Calculated properties

[r²SCAN+rVV10] CuIrRu₈Ni₆ (space group C2/m, no. 12): cell volume per atom = 12.4 A^3/atom
[MS1] TaVO5 (space group P4/n), (100) surface, 10.2 Å film (remark: doubtful: the cell's symmetry or starting geometry may have kept it from a lower structure): VBM depth below vacuum = 7.34 eV
[HSEsol] WNi₆Ga (space group P4/mmm, no. 123), neutral W vacancy, 32-atom supercell: density of states within about 0.4 eV of the Fermi energy = 0.362 states/eV per atom
[r²SCAN+rVV10] HfSTe (space group P2/m), sheet, 1 layer (remark: doubtful): WF = 5.03 eV
[LDA] Ga2AlB2P5 (space group Cm), Sn substituting for Ga (site 2 of 2), 1 in 10 (remark: doubtful: it includes the strain energy of another functional's geometry): substitution energy = 1.87 eV
[HSE06] GaMoO4F (space group P4/nmm), (100) surface, 13.6 Å film: VBM depth below vacuum = 9.22 eV
[PBEsol] Mg₃PtAu₂(110) slab (space group P4/mmm, no. 123), 4.5 Å thick film: WF = 3.81 eV
[r2SCAN] Sr₃Ga₂Sn₃ (space group P2₁/m, no. 11), In atom occupying a Sn lattice site (9-fold site), sublattice concentration 1/12: substitution energy = 0.27 eV